First-principles data

Crystal	System	Theory	Remark	Result
SiH2(NHtBu)2 adsorbed on bare Ir(111)	coverage 0.63 per nm², reacted: split into SiC8H20N2 (on Ir) and 2 × H (on Ir), 2 Si-H bonds opened	vdW-DF2	the same calculation in r2SCAN+rVV10 missed its lab check; other products may be lower	energy of reactive adsorption from the gas phase, negative for exothermic adsorption -2.45 eV
Si3N4 on polar GaN surfaces	N atom (bonded to 3 Si at 1.64 to 1.80 Å; 2.9 Å from the defect's centre; 4.3 Å into the amorphous Si3N4 from the interface at the Ga face (0001) of GaN) at an N vacancy (charge +1; 5.1 Å into the amorphous Si3N4 from the interface at the Ga face (0001) of GaN) in a stack	r2SCAN ΔSCF on HSE06 geometries	atoms' shifts narrowly missed their lab check; one small model of the interface; includes a wider rearrangement of the stack; atoms move off their sites; not converged with the cell's size	defect-induced shift in the N 1s binding energy of the same atom 0.72 eV